Q: What does LDA give for fluorite-type lanthanum dihydride?
A: The E_form is -0.77 eV per atom.
As measured, it has a formation enthalpy of -208 kJ/mol, or -0.719 eV/atom (298 K).

Q: What does PET-OMAD-S (machine-learned potential) give for Al3 P2 Sb1 in P3m1?
A: The E_form is -0.36 eV per atom.

Q: What does PBEsol give for C2 V1 W1 Zr1 in R3m?
A: The E_form is -0.43 eV per atom.

Task: estimate the PW91 result for CdMgSSe in R3m.
Answer: E_form -1.00 eV per atom